Computed values

| compound | case | method | remark | pre-reaction co-adsorption energy of both molecules, negative for binding [eV] | reaction energy from separated reactants to separated products [eV] | reaction energy from separated reactants to separated products, best site found [eV] | reaction energy from separated reactants to adsorbed products, before desorption [eV] | E_des (both gaseous products together) [eV] |
|---|---|---|---|---|---|---|---|---|
| OH-terminated α-cristobalite SiO2(101), 4.9 single SiOH/nm² | reaction O-SiH3* + H2O + H2O → O-SiH2(OH)* + H2 + H2O (co-reactant's ligand exchange; following O-H* + SiH3(NiPr2) → O-SiH3* + HNiPr2; the grafted Si is bonded to one O of the surface), lateral cell area of 1.63 nm² | r²SCAN+rVV10 | not checked against measurements | -1.44 | -1.08 | -1.42 | -1.81 | 0.74 |